Calculated properties

Calculations on the Hf-O bond-breaking reaction in wet etching of Hf silicate by aqueous HF (cluster model HfF3-OSi(OH)3) (1 M etchant, 3 more waters treated explicitly, bond from the metal to the incoming group forms first) with PBE0-D3(BJ)/SMD//B3LYP-D4 (remark: this method missed its lab check; the change with temperature is unreliable; the metal has fewer neighbors than in many solids, so may react far more easily than its film; the metal may hold too few waters; ωB97M-V's barriers on metals are below measured ones; forms with a further bridge, which can be much lower, were left out) yield a log₁₀(k_TST/s⁻¹) per bond (80 °C, [etchant] = 1 M) of 7.4.
Calculations on HF2⁻-mediated Ti–O bond scission in the TiO2 model cluster Ti(OH)3-OTi(OH)3 in water (1 M etchant, 4 more waters treated explicitly, bond from the metal to the incoming group forms first) with PBE0-D3(BJ)/SMD//B3LYP-D4 (remark: this method missed its lab check; the change with temperature is unreliable; the metal has fewer neighbors than in many solids, so may react far more easily than its film; the metal may hold too few waters; ωB97M-V's barriers on metals are below measured ones; forms with a further bridge, which can be much lower, were left out) yield a log₁₀(k_TST/s⁻¹) per bond (80 °C, [etchant] = 1 M) of 5.5.